* intermediate in the aqueous cleavage of the B-O bond of B(OH)F-OSi(OH)3 (a cluster model of borosilicate glass) by F⁻, 3 further explicit waters, etchant at 1 mol/L, associative path; at this point: adduct: ωB97M-V/SMD//B3LYP-D4 Wiberg index of the scissile B–O bond to the leaving group 0.81, IAO partial charge of the central B 0.99 e, charge of the departing O atom in the intrinsic atomic orbital basis -0.92 e
* the intermediate in the aqueous cleavage of the B-O bond of [B(OH)F2-OSiH3]⁻ (a cluster model of borosilicate glass) by acid hydrolysis with H3O⁺, 3 further explicit waters, etchant at 1 mol/L, dissociative path; at this point: with the bond broken and nothing in its place: ωB97M-V/SMD//B3LYP-D4 Wiberg index of the scissile B–O bond to the leaving group 0.08, IAO partial charge of the central B 1.10 e, charge of the departing O atom in the intrinsic atomic orbital basis -0.87 e